Computed values

| Formula | Symmetry | Method | Mean electron effective mass [m_e] |
|---|---|---|---|
| monoclinic TiCuKBr6 | C2 | r2SCAN+rVV10 | 7.60 |
| cubic NaCs2AsF6 | Fm-3m | r2SCAN meta-GGA | 2.10 |
| Na2Co(NO3)4 | P21/c | r2SCAN+U | 21.00 |
| monoclinic PuTm2Rb3S6 | C2/m | r2SCAN+rVV10 | 16.00 |
| UIClF | R3m | r2SCAN+rVV10 | 2.00 |
| orthorhombic TaCs5O4Cl2 | Amm2 | r2SCAN+rVV10 | 0.48 |
| orthorhombic NpCuCsTe3 | Cmcm | r2SCAN+rVV10 | 4.10 |
| monoclinic W2AcYN6 | C2/c | r2SCAN meta-GGA | 2.70 |